Simulation summary

| Formula | Symmetry | Case | Functional | Result |
|---|---|---|---|---|
| Sc2NbB6 | P6/mmm | - | LDA | D(E) averaged from about 0.2 eV below to about 0.2 eV above EF 0.173 states/eV per atom |
| Ir2CuZn4 | Cmmm | on the lattice of Ir2AuZn4 | GGA-PBEsol | D(E) averaged from about 0.2 eV below to about 0.2 eV above EF 0.273 states/eV per atom |
| AuIn2 | P4/mmm | on the lattice of PdIn2 | r²SCAN | D(E) averaged from about 0.2 eV below to about 0.2 eV above EF 0.259 states/eV per atom; Drude ħω_p (rms average over x, y and z) 6.817 eV; free-carrier plasma energy in the ab plane 7.343 eV; ħω_p,c 5.617 eV; ρ × λ (directional average) 13.63 10⁻¹⁶ Ω m²; basal-plane ρλ 12.02 10⁻¹⁶ Ω m² |
| hexagonal Ga₂Sb | No. 194 | +2.4% [0001] uniaxial strain | SCAN | D(E) averaged from about 0.2 eV below to about 0.2 eV above EF 0.391 states/eV per atom; σ_uniaxial (tensile > 0) 0.495 GPa |
| tetragonal HfTiMnAu | No. 99 | - | OFR2 | D(E) averaged from about 0.2 eV below to about 0.2 eV above EF 0.779 states/eV per atom; Fermi velocity averaged over the Fermi surface 3.402 10⁵ m/s |
| cubic RuNiZnGa | No. 216 | - | HISS | D(E) averaged from about 0.2 eV below to about 0.2 eV above EF 0.258 states/eV per atom; Fermi velocity averaged over the Fermi surface 8.238 10⁵ m/s; polycrystalline shear modulus in the Voigt-Reuss-Hill approximation 99.36 GPa; isotropic Young's modulus in the Voigt–Reuss–Hill (VRH) scheme 256.4 GPa; single-crystal elastic constant C11 304.3 GPa; single-crystal elastic constant C12 153.1 GPa |
| tetragonal La₂PdZnAs₂O₂ | No. 115 | -0.8% [100] uniaxial strain | MS-B86bl | D(E) averaged from about 0.2 eV below to about 0.2 eV above EF 0.449 states/eV per atom |
| tetragonal RuCu₄Al₅ | No. 83 | - | HSE06 | D(E) averaged from about 0.2 eV below to about 0.2 eV above EF 0.191 states/eV per atom |